{"formula": "Ba2AlAgO4", "sg": "P4/mmm, #123", "xc": "HSE06", "calculated electronic band gap [eV]": 3.11}
{"formula": "NaAg3VTe4", "sg": "P-43m, #215", "xc": "LDA", "net magnetic moment μ [μB/atom]": 0.11}
{"formula": "ZrTiSe4", "sg": "P2/m", "case": "-3% uniaxial strain along [010], other dimensions held", "xc": "r2SCAN+D3(BJ)", "DOS within ~0.2 eV of EF [states/eV per atom]": 0.127, "ΔE vs. the undeformed cell [meV atom⁻¹]": 8.283, "uniaxial stress (+ tensile, − compressive) [GPa]": -3.768}
{"formula": "cubic CsMnCl3", "case": "(001) in-plane biaxial strain of +1.5%", "xc": "HSE06", "calculated electronic band gap [eV]": 5.42}